Simulation summary

Calculations on V–O bond scission in VO(OH)2-OVO(OH)2, a molecular model of V2O5, via acidic hydrolysis with H3O⁺ in water (with 3 extra water molecules treated explicitly, 1 mol L⁻¹ etchant, via hydrolysis) with LC-ωPBE-D3(BJ)/SMD//B3LYP-D4 (remark: this method missed its lab check; the change with temperature is unreliable; the metal has fewer neighbors than in many solids, so may react far more easily than its film; the metal may hold too few waters; ωB97M-V's barriers on metals are below measured ones; forms with a further bridge, which can be much lower, were left out) yield a decadic logarithm of the Eyring–Polanyi rate per bond in s⁻¹ at 160 °C with etchant at 1 mol dm⁻³ of 1.3. Calculations on the aqueous cleavage of the Sn-O bond of Sn(OH)3-OIn(OH)2(H2O) (a cluster model of an oxide of In, Ga, Zn or Sn, such as IGZO or ITO) by H3PO4 (3 further explicit waters, etchant at 1 mol/L, a path on which the metal first binds the new group) with LC-ωPBE-D3(BJ)/SMD//B3LYP-D4 (remark: this method missed its lab check; the change with temperature is unreliable; the metal has fewer neighbors than in many solids, so may react far more easily than its film; the metal may hold too few waters; ωB97M-V's barriers on metals are below measured ones; forms with a further bridge, which can be much lower, were left out) yield a decadic logarithm of the Eyring–Polanyi rate per bond in s⁻¹ at 80 °C with etchant at 1 mol dm⁻³ of 3.5 and a decadic logarithm of the Eyring–Polanyi rate per bond in s⁻¹ at 160 °C with etchant at 1 mol dm⁻³ of 5.1.